| Compound | Symmetry | Case | Functional | Substitution energy [eV] |
|---|---|---|---|---|
| monoclinic ordered Cs1.5Rb0.5CdPb | Pm, No. 6 | In_Pb defect (site 2 of 2), 1/8 substitution | PET-OMat-S (machine-learned potential) | 0.46 |